Relaxed structures from a DFT study of GaEt3 adsorbed on fluorinated rutile SnO2(110), with 4.7 terminal F and 4.7 bridging F per nm²

They can include metastable forms and reference structures, such as a clean host or a free molecule. Learned potentials proposed many of the starting structures, and made any amorphous part.

A slab (C6F24GaH15O84Sn48), relaxed in r2SCAN+rVV10 with the first 78 atoms held:
178
Lattice="11.7086 0 0 4.0184 10.9974 0 0 0 35" pbc="T T F"
F 2.622 1.834 5.001
F 5.241 3.667 5.001
F 7.865 5.499 5.001
F 10.487 7.33 5.001
F 13.108 9.16 5.001
F 4.019 10.996 5
F 7.162 0.92 5.77
F 9.783 2.751 5.77
F 12.404 4.586 5.769
F 3.317 6.419 5.77
F 5.939 8.251 5.77
F 8.559 10.085 5.769
Sn 11.705 0.003 6.897
Sn 2.618 1.837 6.897
Sn 5.239 3.67 6.898
Sn 7.86 5.502 6.898
Sn 10.481 7.336 6.897
Sn 13.102 9.168 6.897
O 9.626 0.186 7.003
O 4.697 1.655 7.011
O 12.247 2.019 7.004
O 7.318 3.487 7.01
O 3.159 3.853 7.006
O 9.939 5.321 7.011
O 5.781 5.686 7.006
O 12.559 7.154 7.012
O 8.402 7.519 7.005
O 3.473 8.987 7.01
O 11.023 9.352 7.005
O 6.094 10.82 7.011
Sn 5.851 0.004 7.1
Sn 8.472 1.837 7.101
Sn 11.093 3.67 7.098
Sn 13.714 5.503 7.1
Sn 4.627 7.336 7.1
Sn 7.248 9.169 7.099
O 7.161 0.921 8.353
O 9.782 2.755 8.352
O 12.402 4.587 8.352
O 3.316 6.42 8.352
O 5.937 8.254 8.352
O 8.558 10.087 8.352
O 11.704 0.006 8.982
O 2.617 1.838 8.983
O 5.239 3.671 8.984
O 7.86 5.503 8.984
O 10.481 7.336 8.983
O 13.102 9.17 8.983
Sn 1.308 0.92 10.277
Sn 3.929 2.753 10.277
Sn 6.55 4.586 10.278
Sn 9.171 6.419 10.278
Sn 11.792 8.252 10.277
Sn 14.413 10.085 10.277
O 9.217 0.771 10.363
Sn 7.162 0.921 10.416
O 5.106 1.071 10.364
O 11.839 2.604 10.364
Sn 9.783 2.753 10.415
O 7.727 2.903 10.363
O 2.751 4.437 10.364
Sn 12.404 4.586 10.414
O 10.348 4.736 10.364
O 5.373 6.27 10.362
Sn 3.317 6.42 10.415
O 12.969 6.569 10.362
O 7.994 8.103 10.363
Sn 5.938 8.252 10.415
O 3.882 8.402 10.363
O 10.614 9.936 10.362
Sn 8.559 10.085 10.415
O 6.503 10.235 10.362
O 11.706 0.004 11.594
O 2.618 1.837 11.595
O 5.239 3.671 11.595
O 7.86 5.504 11.595
O 10.482 7.336 11.595
O 13.102 9.169 11.594
O 7.16 0.923 12.473
O 9.772 2.75 12.469
O 12.394 4.582 12.457
O 3.323 6.425 12.456
O 5.948 8.259 12.467
O 8.56 10.087 12.472
Sn 11.705 0.006 13.632
Sn 2.616 1.837 13.63
Sn 5.238 3.67 13.626
Sn 7.86 5.505 13.628
Sn 10.481 7.338 13.627
Sn 13.103 9.171 13.628
O 9.65 0.154 13.731
O 4.67 1.691 13.736
O 12.268 1.988 13.723
O 7.293 3.524 13.737
O 3.18 3.822 13.714
O 9.915 5.354 13.725
Sn 13.713 5.503 13.733
O 5.803 5.655 13.722
O 12.54 7.186 13.716
O 8.426 7.486 13.73
O 3.452 9.02 13.722
O 11.049 9.318 13.733
O 6.069 10.853 13.732
Sn 5.851 0.006 13.787
Sn 8.469 1.836 13.792
Sn 11.083 3.664 13.764
Sn 4.636 7.343 13.757
Sn 7.253 9.173 13.788
O 7.161 0.922 15.11
O 9.792 2.759 15.113
O 12.411 4.592 15.069
O 3.314 6.415 15.067
O 5.928 8.245 15.108
O 8.557 10.085 15.111
O 11.706 0.004 15.734
O 2.599 1.856 15.728
O 5.215 3.695 15.724
O 7.856 5.513 15.725
O 10.495 7.323 15.722
O 13.121 9.152 15.725
Sn 1.307 0.921 16.975
Sn 3.929 2.745 16.96
Sn 6.551 4.581 16.95
Sn 9.171 6.427 16.958
Sn 11.786 8.267 16.955
Sn 14.408 10.093 16.972
O 9.241 0.745 17.125
O 5.081 1.103 17.113
O 7.705 2.94 17.115
Sn 12.398 4.59 17.102
O 10.348 4.781 17.145
Sn 3.315 6.422 17.096
O 8.007 8.068 17.127
O 10.635 9.908 17.112
O 6.474 10.264 17.129
Sn 7.16 0.923 17.187
O 11.877 2.597 17.165
Sn 9.779 2.755 17.19
O 2.764 4.417 17.163
O 5.371 6.231 17.183
O 12.954 6.598 17.155
Sn 5.938 8.259 17.176
O 3.844 8.414 17.171
Sn 8.559 10.088 17.188
F 11.704 0.002 18.335
F 2.62 1.85 18.335
F 5.228 3.685 18.337
F 7.863 5.502 18.323
F 10.487 7.338 18.324
F 13.098 9.16 18.331
F 7.158 0.937 19.102
F 9.817 2.804 19.109
F 12.492 4.7 19.141
F 3.218 6.329 19.142
F 5.9 8.216 19.116
F 8.544 10.066 19.104
H 5.603 5.453 19.934
H 12.045 7.409 20.207
H 3.615 3.674 20.323
Ga 13.666 5.542 20.483
H 6.924 6.333 20.501
H 1.312 2.579 20.599
H 14.292 8.562 20.641
C 6.053 5.789 20.895
H 4.862 7.599 20.941
C 12.693 7.131 21.041
C 2.921 3.963 21.116
C 1.958 2.816 21.444
C 13.593 8.303 21.439
H 6.338 4.932 21.498
C 5.151 6.717 21.5
H 13.003 9.198 21.649
H 2.511 1.91 21.702
H 12.024 6.86 21.864
H 3.532 4.208 21.989
H 1.311 3.061 22.289
H 14.177 8.08 22.336
H 4.751 6.573 22.497

A slab (C6F24GaH15O84Sn48), relaxed in r2SCAN+rVV10 with the first 78 atoms held:
178
Lattice="11.7086 0 0 4.0184 10.9974 0 0 0 35" pbc="T T F"
F 2.622 1.834 5.001
F 5.241 3.667 5.001
F 7.865 5.499 5.001
F 10.487 7.33 5.001
F 13.108 9.16 5.001
F 4.019 10.996 5
F 7.162 0.92 5.77
F 9.783 2.751 5.77
F 12.404 4.586 5.769
F 3.317 6.419 5.77
F 5.939 8.251 5.77
F 8.559 10.085 5.769
Sn 11.705 0.003 6.897
Sn 2.618 1.837 6.897
Sn 5.239 3.67 6.898
Sn 7.86 5.502 6.898
Sn 10.481 7.336 6.897
Sn 13.102 9.168 6.897
O 9.626 0.186 7.003
O 4.697 1.655 7.011
O 12.247 2.019 7.004
O 7.318 3.487 7.01
O 3.159 3.853 7.006
O 9.939 5.321 7.011
O 5.781 5.686 7.006
O 12.559 7.154 7.012
O 8.402 7.519 7.005
O 3.473 8.987 7.01
O 11.023 9.352 7.005
O 6.094 10.82 7.011
Sn 5.851 0.004 7.1
Sn 8.472 1.837 7.101
Sn 11.093 3.67 7.098
Sn 13.714 5.503 7.1
Sn 4.627 7.336 7.1
Sn 7.248 9.169 7.099
O 7.161 0.921 8.353
O 9.782 2.755 8.352
O 12.402 4.587 8.352
O 3.316 6.42 8.352
O 5.937 8.254 8.352
O 8.558 10.087 8.352
O 11.704 0.006 8.982
O 2.617 1.838 8.983
O 5.239 3.671 8.984
O 7.86 5.503 8.984
O 10.481 7.336 8.983
O 13.102 9.17 8.983
Sn 1.308 0.92 10.277
Sn 3.929 2.753 10.277
Sn 6.55 4.586 10.278
Sn 9.171 6.419 10.278
Sn 11.792 8.252 10.277
Sn 14.413 10.085 10.277
O 9.217 0.771 10.363
Sn 7.162 0.921 10.416
O 5.106 1.071 10.364
O 11.839 2.604 10.364
Sn 9.783 2.753 10.415
O 7.727 2.903 10.363
O 2.751 4.437 10.364
Sn 12.404 4.586 10.414
O 10.348 4.736 10.364
O 5.373 6.27 10.362
Sn 3.317 6.42 10.415
O 12.969 6.569 10.362
O 7.994 8.103 10.363
Sn 5.938 8.252 10.415
O 3.882 8.402 10.363
O 10.614 9.936 10.362
Sn 8.559 10.085 10.415
O 6.503 10.235 10.362
O 11.706 0.004 11.594
O 2.618 1.837 11.595
O 5.239 3.671 11.595
O 7.86 5.504 11.595
O 10.482 7.336 11.595
O 13.102 9.169 11.594
O 7.154 0.913 12.458
O 9.789 2.758 12.456
O 12.413 4.594 12.467
O 3.319 6.421 12.472
O 5.939 8.251 12.473
O 8.551 10.077 12.469
Sn 11.707 0.004 13.628
Sn 2.618 1.837 13.632
Sn 5.238 3.67 13.63
Sn 7.859 5.502 13.627
Sn 10.482 7.336 13.628
Sn 13.104 9.169 13.627
O 9.649 0.157 13.715
O 4.674 1.686 13.724
Sn 8.471 1.836 13.735
O 12.271 1.989 13.721
O 7.296 3.517 13.713
O 3.183 3.818 13.732
O 9.917 5.352 13.722
O 5.806 5.649 13.735
O 12.538 7.188 13.73
O 8.427 7.483 13.737
O 3.449 9.023 13.732
O 11.046 9.318 13.725
O 6.071 10.853 13.731
Sn 11.102 3.676 13.755
Sn 2.011 5.506 13.786
Sn 4.628 7.336 13.786
Sn 7.246 9.166 13.791
Sn 9.86 10.994 13.765
O 7.169 0.926 15.069
O 9.777 2.755 15.067
O 12.393 4.581 15.105
O 3.315 6.419 15.109
O 5.938 8.252 15.11
O 8.567 10.091 15.112
O 11.694 0.028 15.726
O 2.616 1.839 15.732
O 5.253 3.648 15.729
O 7.875 5.472 15.726
O 10.488 7.329 15.726
O 13.095 9.188 15.722
Sn 1.311 0.914 16.972
Sn 3.928 2.753 16.971
Sn 6.542 4.592 16.966
Sn 9.166 6.423 16.952
Sn 11.799 8.252 16.958
Sn 14.423 10.077 16.957
Sn 7.161 0.916 17.103
Sn 9.784 2.753 17.098
O 2.77 4.401 17.122
O 5.394 6.237 17.115
O 12.94 6.595 17.125
O 8.019 8.07 17.113
O 3.861 8.432 17.112
O 10.656 9.921 17.145
O 6.485 10.267 17.124
O 9.238 0.749 17.157
O 5.109 1.108 17.16
O 11.836 2.565 17.169
O 7.712 2.924 17.163
Sn 12.412 4.585 17.17
O 10.313 4.75 17.186
Sn 3.318 6.42 17.186
Sn 5.938 8.251 17.187
Sn 8.558 10.081 17.189
F 11.694 0.005 18.332
F 2.614 1.839 18.332
F 5.247 3.665 18.335
F 7.872 5.489 18.339
F 10.482 7.34 18.325
F 13.106 9.175 18.326
F 7.288 0.976 19.14
F 9.661 2.698 19.143
F 12.375 4.561 19.11
F 3.29 6.414 19.103
F 5.951 8.245 19.102
F 8.617 10.094 19.108
H 9.832 5.292 19.934
H 13.638 10.642 20.257
Ga 8.457 1.825 20.484
H 7.642 4.209 20.571
H 11.077 6.215 20.588
H 11.505 1.332 20.655
H 6.329 3.068 20.694
C 10.253 5.565 20.926
H 11.52 3.806 20.951
C 9.596 0.364 21.08
C 7.324 3.299 21.084
C 11.016 0.786 21.464
C 10.803 4.387 21.518
H 9.527 6.109 21.522
H 15.657 10.914 21.682
H 13.123 10.85 21.912
H 11.023 1.423 22.353
H 10.533 4.058 22.515
C 7.26 3.512 22.597
H 6.565 4.315 22.852
H 8.232 3.779 23.02
H 6.923 2.614 23.12

A slab (C6F24GaH15O84Sn48), relaxed in r2SCAN+rVV10 with the first 78 atoms held:
178
Lattice="11.7086 0 0 4.0184 10.9974 0 0 0 35" pbc="T T F"
F 2.622 1.834 5.001
F 5.241 3.667 5.001
F 7.865 5.499 5.001
F 10.487 7.33 5.001
F 13.108 9.16 5.001
F 4.019 10.996 5
F 7.162 0.92 5.77
F 9.783 2.751 5.77
F 12.404 4.586 5.769
F 3.317 6.419 5.77
F 5.939 8.251 5.77
F 8.559 10.085 5.769
Sn 11.705 0.003 6.897
Sn 2.618 1.837 6.897
Sn 5.239 3.67 6.898
Sn 7.86 5.502 6.898
Sn 10.481 7.336 6.897
Sn 13.102 9.168 6.897
O 9.626 0.186 7.003
O 4.697 1.655 7.011
O 12.247 2.019 7.004
O 7.318 3.487 7.01
O 3.159 3.853 7.006
O 9.939 5.321 7.011
O 5.781 5.686 7.006
O 12.559 7.154 7.012
O 8.402 7.519 7.005
O 3.473 8.987 7.01
O 11.023 9.352 7.005
O 6.094 10.82 7.011
Sn 5.851 0.004 7.1
Sn 8.472 1.837 7.101
Sn 11.093 3.67 7.098
Sn 13.714 5.503 7.1
Sn 4.627 7.336 7.1
Sn 7.248 9.169 7.099
O 7.161 0.921 8.353
O 9.782 2.755 8.352
O 12.402 4.587 8.352
O 3.316 6.42 8.352
O 5.937 8.254 8.352
O 8.558 10.087 8.352
O 11.704 0.006 8.982
O 2.617 1.838 8.983
O 5.239 3.671 8.984
O 7.86 5.503 8.984
O 10.481 7.336 8.983
O 13.102 9.17 8.983
Sn 1.308 0.92 10.277
Sn 3.929 2.753 10.277
Sn 6.55 4.586 10.278
Sn 9.171 6.419 10.278
Sn 11.792 8.252 10.277
Sn 14.413 10.085 10.277
O 9.217 0.771 10.363
Sn 7.162 0.921 10.416
O 5.106 1.071 10.364
O 11.839 2.604 10.364
Sn 9.783 2.753 10.415
O 7.727 2.903 10.363
O 2.751 4.437 10.364
Sn 12.404 4.586 10.414
O 10.348 4.736 10.364
O 5.373 6.27 10.362
Sn 3.317 6.42 10.415
O 12.969 6.569 10.362
O 7.994 8.103 10.363
Sn 5.938 8.252 10.415
O 3.882 8.402 10.363
O 10.614 9.936 10.362
Sn 8.559 10.085 10.415
O 6.503 10.235 10.362
O 11.706 0.004 11.594
O 2.618 1.837 11.595
O 5.239 3.671 11.595
O 7.86 5.504 11.595
O 10.482 7.336 11.595
O 13.102 9.169 11.594
O 7.169 0.924 12.456
O 9.793 2.759 12.467
O 12.406 4.587 12.471
O 3.317 6.42 12.473
O 5.928 8.246 12.469
O 8.55 10.079 12.457
Sn 11.707 0.004 13.628
Sn 2.619 1.837 13.628
Sn 5.24 3.67 13.629
Sn 7.861 5.502 13.632
Sn 10.482 7.334 13.63
Sn 13.103 9.167 13.627
Sn 5.851 0.002 13.733
O 9.65 0.154 13.723
O 4.677 1.685 13.715
O 12.273 1.985 13.73
O 7.298 3.518 13.72
O 3.187 3.816 13.733
O 9.916 5.353 13.731
O 5.806 5.65 13.732
O 12.536 7.188 13.734
O 8.425 7.484 13.724
O 3.449 9.02 13.735
O 11.045 9.319 13.713
O 6.072 10.85 13.724
Sn 8.482 1.842 13.756
Sn 11.1 3.672 13.786
Sn 13.716 5.502 13.786
Sn 4.624 7.333 13.791
Sn 7.238 9.16 13.763
O 7.161 0.913 15.068
O 9.775 2.743 15.105
O 12.405 4.583 15.109
O 3.317 6.418 15.11
O 5.946 8.257 15.111
O 8.566 10.088 15.066
O 11.703 0.011 15.728
O 2.633 1.82 15.724
O 5.259 3.647 15.727
O 7.863 5.495 15.731
O 10.468 7.354 15.727
O 13.083 9.191 15.726
Sn 1.311 0.925 16.964
Sn 3.925 2.762 16.959
Sn 6.547 4.589 16.971
Sn 9.173 6.416 16.968
Sn 11.797 8.24 16.962
Sn 14.418 10.078 16.955
Sn 7.161 0.918 17.099
O 11.855 2.565 17.127
O 2.775 4.404 17.113
O 10.323 4.763 17.119
O 5.399 6.24 17.124
O 12.947 6.598 17.113
O 3.862 8.435 17.114
Sn 8.556 10.08 17.096
O 6.506 10.276 17.148
O 9.218 0.731 17.189
O 5.092 1.091 17.156
Sn 9.785 2.759 17.169
O 7.69 2.91 17.168
Sn 12.407 4.585 17.187
Sn 3.317 6.418 17.187
O 8.031 8.088 17.151
Sn 5.935 8.25 17.189
O 10.632 9.911 17.157
F 11.707 0.003 18.331
F 2.632 1.835 18.33
F 5.24 3.656 18.332
F 7.864 5.496 18.33
F 10.481 7.343 18.331
F 13.096 9.181 18.338
F 7.047 0.815 19.145
F 9.744 2.742 19.108
F 12.39 4.562 19.103
F 3.314 6.434 19.101
F 5.973 8.304 19.107
F 8.663 10.148 19.131
H 9.543 0.116 19.983
H 4.731 2.151 20.317
H 11.833 9.351 20.518
Ga 9.864 10.927 20.485
H 2.851 0.445 20.674
H 10.748 1.065 20.674
H 10.318 8.503 20.689
H 8.539 2.197 20.847
C 9.862 0.483 20.98
C 4.756 1.412 21.122
C 10.883 9.363 21.058
C 3.338 0.969 21.498
C 8.873 1.385 21.481
H 14.152 10.658 21.636
H 2.718 1.832 21.753
H 5.247 1.901 21.968
H 3.339 0.296 22.358
H 8.46 1.296 22.48
C 11.105 9.242 22.566
H 11.634 8.318 22.811
H 11.699 10.069 22.965
H 10.163 9.232 23.116

A slab (C6F24GaH15O84Sn48), relaxed in r2SCAN+rVV10 with the first 78 atoms held:
178
Lattice="11.7086 0 0 4.0184 10.9974 0 0 0 35" pbc="T T F"
F 2.622 1.834 5.001
F 5.241 3.667 5.001
F 7.865 5.499 5.001
F 10.487 7.33 5.001
F 13.108 9.16 5.001
F 4.019 10.996 5
F 7.162 0.92 5.77
F 9.783 2.751 5.77
F 12.404 4.586 5.769
F 3.317 6.419 5.77
F 5.939 8.251 5.77
F 8.559 10.085 5.769
Sn 11.705 0.003 6.897
Sn 2.618 1.837 6.897
Sn 5.239 3.67 6.898
Sn 7.86 5.502 6.898
Sn 10.481 7.336 6.897
Sn 13.102 9.168 6.897
O 9.626 0.186 7.003
O 4.697 1.655 7.011
O 12.247 2.019 7.004
O 7.318 3.487 7.01
O 3.159 3.853 7.006
O 9.939 5.321 7.011
O 5.781 5.686 7.006
O 12.559 7.154 7.012
O 8.402 7.519 7.005
O 3.473 8.987 7.01
O 11.023 9.352 7.005
O 6.094 10.82 7.011
Sn 5.851 0.004 7.1
Sn 8.472 1.837 7.101
Sn 11.093 3.67 7.098
Sn 13.714 5.503 7.1
Sn 4.627 7.336 7.1
Sn 7.248 9.169 7.099
O 7.161 0.921 8.353
O 9.782 2.755 8.352
O 12.402 4.587 8.352
O 3.316 6.42 8.352
O 5.937 8.254 8.352
O 8.558 10.087 8.352
O 11.704 0.006 8.982
O 2.617 1.838 8.983
O 5.239 3.671 8.984
O 7.86 5.503 8.984
O 10.481 7.336 8.983
O 13.102 9.17 8.983
Sn 1.308 0.92 10.277
Sn 3.929 2.753 10.277
Sn 6.55 4.586 10.278
Sn 9.171 6.419 10.278
Sn 11.792 8.252 10.277
Sn 14.413 10.085 10.277
O 9.217 0.771 10.363
Sn 7.162 0.921 10.416
O 5.106 1.071 10.364
O 11.839 2.604 10.364
Sn 9.783 2.753 10.415
O 7.727 2.903 10.363
O 2.751 4.437 10.364
Sn 12.404 4.586 10.414
O 10.348 4.736 10.364
O 5.373 6.27 10.362
Sn 3.317 6.42 10.415
O 12.969 6.569 10.362
O 7.994 8.103 10.363
Sn 5.938 8.252 10.415
O 3.882 8.402 10.363
O 10.614 9.936 10.362
Sn 8.559 10.085 10.415
O 6.503 10.235 10.362
O 11.706 0.004 11.594
O 2.618 1.837 11.595
O 5.239 3.671 11.595
O 7.86 5.504 11.595
O 10.482 7.336 11.595
O 13.102 9.169 11.594
O 7.164 0.919 12.464
O 9.781 2.755 12.463
O 12.401 4.589 12.462
O 3.316 6.422 12.462
O 5.939 8.25 12.463
O 8.561 10.083 12.463
Sn 11.707 0.005 13.628
Sn 2.618 1.837 13.629
Sn 5.238 3.669 13.628
Sn 7.858 5.502 13.625
Sn 10.482 7.337 13.627
Sn 13.104 9.171 13.626
O 9.651 0.155 13.708
O 4.673 1.686 13.707
O 12.271 1.987 13.706
O 7.293 3.52 13.705
O 3.183 3.819 13.705
O 9.916 5.356 13.715
O 5.802 5.651 13.708
O 12.536 7.188 13.714
O 8.427 7.484 13.713
O 3.451 9.021 13.705
O 11.048 9.317 13.711
O 6.073 10.852 13.707
Sn 5.851 0.004 13.772
Sn 8.473 1.839 13.776
Sn 11.092 3.669 13.772
Sn 13.715 5.503 13.769
Sn 4.626 7.336 13.774
Sn 7.25 9.169 13.772
O 7.16 0.919 15.086
O 9.783 2.756 15.088
O 12.404 4.588 15.079
O 3.313 6.421 15.084
O 5.938 8.255 15.083
O 8.563 10.08 15.087
O 0.003 0.003 15.71
O 2.618 1.836 15.711
O 5.237 3.66 15.708
O 7.852 5.499 15.702
O 10.48 7.344 15.719
O 13.107 9.178 15.707
Sn 6.542 4.584 16.948
Sn 9.163 6.414 16.932
Sn 11.802 8.258 16.94
Sn 1.309 0.921 16.955
Sn 3.927 2.75 16.955
Sn 14.417 10.092 16.953
O 9.241 0.743 17.099
O 5.076 1.091 17.101
O 11.857 2.57 17.081
O 7.703 2.94 17.072
O 2.775 4.406 17.078
Sn 12.409 4.579 17.145
O 10.33 4.78 17.085
O 5.394 6.238 17.083
O 12.938 6.601 17.095
O 8.013 8.062 17.089
O 3.854 8.435 17.072
O 10.647 9.903 17.098
O 6.491 10.269 17.099
Sn 7.16 0.929 17.155
Sn 9.781 2.759 17.166
Sn 3.316 6.42 17.158
Sn 5.93 8.256 17.151
Sn 8.563 10.078 17.159
F 0.001 0.004 18.301
F 2.616 1.84 18.304
F 5.237 3.668 18.299
F 7.863 5.5 18.291
F 10.469 7.35 18.345
F 13.112 9.158 18.301
F 7.144 0.963 19.069
F 9.769 2.817 19.078
F 12.412 4.569 19.061
F 3.305 6.424 19.071
F 5.906 8.265 19.064
F 8.623 9.971 19.082
H 7.833 7.53 19.95
H 11.259 9.826 19.922
H 10.889 5.457 20.543
H 13.087 6.773 20.472
H 8.376 5.148 20.817
Ga 10.105 7.831 20.899
C 8.214 7.32 20.951
C 11.156 9.477 20.95
H 6.795 5.734 21.314
C 11.216 6.12 21.347
H 12.156 9.268 21.332
C 7.87 5.913 21.409
C 12.683 6.371 21.402
H 9.439 10.748 21.361
H 13.204 5.409 21.531
H 7.757 8.081 21.596
H 6.971 0.475 21.754
C 10.425 10.535 21.775
H 12.972 7.016 22.233
H 10.739 5.853 22.294
H 8.134 5.748 22.456
H 10.308 10.244 22.822

A slab (C6F24GaH15O84Sn48), relaxed in r2SCAN+rVV10 with the first 78 atoms held:
178
Lattice="11.7086 0 0 4.0184 10.9974 0 0 0 35" pbc="T T F"
F 2.622 1.834 5.001
F 5.241 3.667 5.001
F 7.865 5.499 5.001
F 10.487 7.33 5.001
F 13.108 9.16 5.001
F 4.019 10.996 5
F 7.162 0.92 5.77
F 9.783 2.751 5.77
F 12.404 4.586 5.769
F 3.317 6.419 5.77
F 5.939 8.251 5.77
F 8.559 10.085 5.769
Sn 11.705 0.003 6.897
Sn 2.618 1.837 6.897
Sn 5.239 3.67 6.898
Sn 7.86 5.502 6.898
Sn 10.481 7.336 6.897
Sn 13.102 9.168 6.897
O 9.626 0.186 7.003
O 4.697 1.655 7.011
O 12.247 2.019 7.004
O 7.318 3.487 7.01
O 3.159 3.853 7.006
O 9.939 5.321 7.011
O 5.781 5.686 7.006
O 12.559 7.154 7.012
O 8.402 7.519 7.005
O 3.473 8.987 7.01
O 11.023 9.352 7.005
O 6.094 10.82 7.011
Sn 5.851 0.004 7.1
Sn 8.472 1.837 7.101
Sn 11.093 3.67 7.098
Sn 13.714 5.503 7.1
Sn 4.627 7.336 7.1
Sn 7.248 9.169 7.099
O 7.161 0.921 8.353
O 9.782 2.755 8.352
O 12.402 4.587 8.352
O 3.316 6.42 8.352
O 5.937 8.254 8.352
O 8.558 10.087 8.352
O 11.704 0.006 8.982
O 2.617 1.838 8.983
O 5.239 3.671 8.984
O 7.86 5.503 8.984
O 10.481 7.336 8.983
O 13.102 9.17 8.983
Sn 1.308 0.92 10.277
Sn 3.929 2.753 10.277
Sn 6.55 4.586 10.278
Sn 9.171 6.419 10.278
Sn 11.792 8.252 10.277
Sn 14.413 10.085 10.277
O 9.217 0.771 10.363
Sn 7.162 0.921 10.416
O 5.106 1.071 10.364
O 11.839 2.604 10.364
Sn 9.783 2.753 10.415
O 7.727 2.903 10.363
O 2.751 4.437 10.364
Sn 12.404 4.586 10.414
O 10.348 4.736 10.364
O 5.373 6.27 10.362
Sn 3.317 6.42 10.415
O 12.969 6.569 10.362
O 7.994 8.103 10.363
Sn 5.938 8.252 10.415
O 3.882 8.402 10.363
O 10.614 9.936 10.362
Sn 8.559 10.085 10.415
O 6.503 10.235 10.362
O 11.706 0.004 11.594
O 2.618 1.837 11.595
O 5.239 3.671 11.595
O 7.86 5.504 11.595
O 10.482 7.336 11.595
O 13.102 9.169 11.594
O 7.16 0.921 12.473
O 9.772 2.749 12.468
O 12.396 4.583 12.456
O 3.326 6.426 12.457
O 5.947 8.258 12.469
O 8.559 10.085 12.473
Sn 11.705 0.005 13.632
Sn 2.616 1.837 13.628
Sn 5.238 3.671 13.627
Sn 7.859 5.504 13.628
Sn 10.482 7.338 13.626
Sn 13.103 9.172 13.629
O 9.65 0.155 13.731
O 4.67 1.691 13.734
O 12.267 1.989 13.721
O 7.293 3.523 13.731
O 3.179 3.822 13.715
O 9.916 5.354 13.723
Sn 13.715 5.505 13.733
O 5.804 5.654 13.724
O 12.54 7.186 13.715
O 8.427 7.485 13.737
O 3.451 9.02 13.723
O 11.049 9.318 13.735
O 6.069 10.854 13.732
Sn 5.85 0.005 13.787
Sn 8.467 1.836 13.788
Sn 11.083 3.665 13.756
Sn 4.637 7.344 13.764
Sn 7.251 9.172 13.791
O 7.162 0.923 15.111
O 9.791 2.763 15.108
O 12.405 4.593 15.067
O 3.308 6.417 15.069
O 5.928 8.249 15.113
O 8.558 10.087 15.11
O 11.702 0.009 15.734
O 2.597 1.858 15.726
O 5.223 3.686 15.722
O 7.862 5.497 15.725
O 10.503 7.315 15.724
O 13.119 9.154 15.728
Sn 9.166 6.429 16.949
Sn 1.31 0.917 16.972
Sn 3.932 2.743 16.956
Sn 6.546 4.583 16.959
Sn 11.789 8.265 16.959
Sn 14.411 10.089 16.975
O 9.245 0.747 17.132
O 5.083 1.103 17.113
O 7.711 2.942 17.128
Sn 12.403 4.589 17.096
O 5.37 6.229 17.145
Sn 3.32 6.42 17.102
O 8.013 8.07 17.115
O 10.637 9.907 17.114
O 6.477 10.265 17.125
Sn 7.159 0.922 17.188
O 11.874 2.596 17.172
Sn 9.78 2.751 17.177
O 2.764 4.412 17.156
O 10.347 4.78 17.181
O 12.954 6.593 17.162
Sn 5.939 8.255 17.19
O 3.841 8.413 17.165
Sn 8.558 10.087 17.187
F 11.704 0.011 18.336
F 2.62 1.85 18.331
F 5.23 3.672 18.325
F 7.854 5.509 18.323
F 10.49 7.325 18.337
F 13.098 9.16 18.335
F 7.173 0.944 19.105
F 9.821 2.803 19.117
F 12.499 4.685 19.142
F 3.227 6.309 19.141
F 5.901 8.206 19.109
F 8.56 10.072 19.102
H 10.085 5.617 19.952
H 3.67 3.611 20.22
H 12.111 7.354 20.307
H 8.795 4.674 20.49
Ga 2.048 5.477 20.484
H 1.422 2.455 20.638
H 14.421 8.434 20.59
H 10.895 3.474 20.923
C 9.642 5.242 20.903
C 3.017 3.888 21.05
C 12.8 7.063 21.105
C 2.115 2.714 21.441
C 13.768 8.205 21.433
C 10.577 4.339 21.492
H 9.322 6.076 21.519
H 2.705 1.82 21.652
H 13.22 9.117 21.683
H 3.68 4.159 21.877
H 12.182 6.828 21.977
H 1.527 2.934 22.336
H 14.409 7.961 22.283
H 10.976 4.484 22.49
